## PtTi in P4/mmm
HSE results
remark: doubtful: it includes the strain energy of another functional's geometry
energy relative to the P213 structure: -91.56 meV/atom